* hydroxylated α-Al$_2$O$_3$(0001) (15.3 bridging OH/nm²), C atom (in C10H24N3W; bonded to 3 H and C; one of 6 alike) of the adsorbed product of the step O-H* + W(NtBu)2(NMe2)2 → O-W(NtBu)2(NMe2)* + HNMe2, θ = 0.73 nm⁻²: r2SCAN ΔSCF on r2SCAN+rVV10 geometries (remark: its lab check passed, but had no case like this; the product may have lower forms) C 1s BE (vs. E$_{vac}$ of the adsorbate-free surface, one-point calibration to experiment) 288.56 eV
* the reaction RuF5* → RuF4* + F* on Ru/Si-terminated CsCl-type RuSi(110) precovered with 10.3 H per nm², 0.97 nm² cell: r2SCAN+rVV10//rev-vdW-DF2 (remark: the same calculation in rev-vdW-DF2 missed its lab check on clean surfaces' barriers; the barrier may be far too high, as the path may not begin at the reactant's lowest pose; the layer rearranges into a higher form than its reference, and a lower one may exist; the barrier may be far too high, as the top wasn't joined to the reactant; no saddle, as the path falls straight to the products) highest energy on the proposed pathway, relative to the vapor-phase reactant -4.18 eV
* reaction AlH(N(CH3)3)* → Al(N(CH3)3)* + H* on Al/Cu-terminated θ-CuAl2(101): RPBE//rev-vdW-DF2 (remark: this method puts whole depositions too far uphill) energy of reaction with all species adsorbed separately -0.25 eV
* zircon-type hafnium(IV) silicate, Al–Ti complex (Al$_{\mathrm{Si}}$–Ti$_{\mathrm{Hf}}$), charge 0, spin 1/2, about Cs symmetry, nucleus: O with 1 Si at 1.63 Å and 2 Hf at 2.11 to 2.29 Å, 2.85 Å from the atom with the most spin, mean of 2 alike: DD-PBE0 on HSE06 geometries isotropic hyperfine interaction with the oxygen-17 nucleus -3.33 MHz, ¹⁷O dipolar hyperfine coupling T (A∥ = a$_{iso}$ + 2T) -3.50 MHz, integrated spin magnetization in the atom's Voronoi volume 0.017 electrons